DFT results

[rev-vdW-DF2] reaction Sc(Me-amd)3* → Sc(CH3NC(CH3)NCH2)(Me-amd)2* + H* on Al/Sc-terminated Al3Sc(111) precovered with 6.9 CH3 per nm², 2.03 nm² cell, Me-amd: N,N'-dimethylacetamidinate (remark: this method missed its lab check on clean surfaces' barriers; it binds differently on the clean surface): change in transition-state energy from the clean surface, with both energies relative to the gas = 2.32 eV
[RPBE//rev-vdW-DF2] the reaction Ir(acac)3* → Ir(CH3C(O)CC(CH3)O)(acac)2* + H* on Ir(111) precovered with 3.7 CO per nm², 1.61 nm² cell, acac: acetylacetonate: change in transition-state energy from the clean surface, with both energies relative to the gas = 1.43 eV
[optB88-vdW//rev-vdW-DF2] *SiH3N(CH3)2 decomposition to *N(CH3)2 + *SiH3 over the Si-terminated (10-12) facet of TaSi2 already covered by 15.7 F adatoms per nm², 1.53 nm² of surface per periodic cell (remark: the same calculation in rev-vdW-DF2 missed its lab check on clean surfaces' barriers; the layer has a lower arrangement that the search missed; the barrier may be too high, as the path starts above the reactants' lowest state; the surface itself rearranges; counts from the reactant's rearranged layer; the top may be too high, as its layer is in a higher form than the reactant's; the search may have missed a lower arrangement of the layer; may include a further rebuilding of the surface; only an estimate, as no saddle converged; it binds differently on the clean surface): change in transition-state energy from the clean surface, with both energies relative to the gas = 2.24 eV
[r²SCAN+rVV10//rev-vdW-DF2] the reaction CH3CH(CH3)OH* → CH3CH(CH3)O* + H* on Rh(111) precovered with 1.9 (EtCp) per nm², 1.57 nm² cell (remark: the same calculation in rev-vdW-DF2 missed its lab check on clean surfaces' barriers; the slab's lower magnetic state isn't used; it binds differently on the clean surface; the clean surface's cell may differ in width): change in transition-state energy from the clean surface, with both energies relative to the gas = 0.05 eV
[optB88-vdW//rev-vdW-DF2] bond-breaking step CH3OH* → CH3O* + hydrogen adatom on molybdenum (110) with a preadsorbed N(CH3)2 density of 4.5 nm⁻², 1.12 nm² of surface per periodic cell (remark: the same calculation in rev-vdW-DF2 missed its lab check on clean surfaces' barriers; the layer rearranges into a higher form than its reference, and a lower one may exist; it binds differently on the clean surface): change in transition-state energy from the clean surface, with both energies relative to the gas = 0.48 eV
[RPBE//rev-vdW-DF2] bond-breaking step CH3OH* → CH2OH* + hydrogen adatom on ruthenium (0001) with a preadsorbed CH2CHCH2 density of 2.9 nm⁻², 1.02 nm² of surface per periodic cell (remark: it binds differently on the clean surface): change in transition-state energy from the clean surface, with both energies relative to the gas = 0.61 eV
[RPBE//rev-vdW-DF2] SiH2I2(a) → SiHI2(a) + H(a) on Si-terminated Mo3Si(110) predosed to a coverage of 8.9 Cl atoms/nm², 1.35 nm² of surface per periodic cell (remark: the barrier may be too high, as the path starts above the reactants' lowest state; the surface itself rearranges; the layer rearranges into a higher form than its reference, and a lower one may exist; it binds differently on the clean surface): change in transition-state energy from the clean surface, with both energies relative to the gas = 4.89 eV
[RPBE//rev-vdW-DF2] Al(CH3)2Cl(a) → Al(CH3)2(a) + Cl(a) on Al-terminated RuAl(100) predosed to a coverage of 16.7 O atoms/nm², 1.07 nm² of surface per periodic cell (remark: the layer has a lower arrangement that the search missed; the surface itself rearranges; counts from the reactant's rearranged layer; it binds differently on the clean surface): change in transition-state energy from the clean surface, with both energies relative to the gas = -0.87 eV